DFT results

## LiAuH2 [R-3m]
hybrid DFT (HSE06) results
calculated electronic band gap: 1.00 eV

## MgRh2Bi4 [R-3m], (10-11) surface, 3.9 Å film
HISS results
workfunction: 4.54 eV